First-principles data

hydroxylated monoclinic HfO$_{2}$($\bar{1}$11) surface (2.3 terminal OH/nm², 2.3 bridging OH/nm²), surface O atom (bonded to 3 Hf, and to Zr of the adsorbate; 1.2 Å below the adsorbate-free surface's top heavy atom) beside the adsorbed product of the step O-Zr(C5H5)(NMe2)2* + H2O → O-Zr(C5H5)(NMe2)(OH)* + HNMe2 (earlier: ZrCp(NMe2)3 binds at O-H and loses NMe2 as HNMe2), areal coverage of 0.76 per square nanometer by r²SCAN+rVV10 (remark: the product may have lower forms) → minimum O–Hf bond length 2.18 Å, largest bonded O–Hf distance 2.28 Å, surface–adsorbate O–Zr bond length 2.20 Å